DFT results

| formula | space group | method | average phonon-limited current spin polarization [%] | maximum spin polarization of the phonon-limited current over all directions [%] | abs(mean current spin polarization), e–ph scattering only [%] | phonon-limited resistivity along the most conductive direction at 300 K [micro-ohm cm] |
|---|---|---|---|---|---|---|
| Ni<sub>5</sub>Mn | Cmmm | GGA-PBEsol | 64 | 72 | 64 | 4.98 |
| Co<sub>6</sub>Fe<sub>5</sub>Si | Immm | GGA-PBEsol | 96 | 96 | 96 | 4.96 |
| GaCo<sub>6</sub>Mn<sub>5</sub> | Cmmm | GGA-PBEsol | 72 | 75 | 72 | 30.78 |
| Co<sub>9</sub>Hf<sub>2</sub>Y | R-3m | GGA-PBEsol | 85 | 85 | 85 | 61.45 |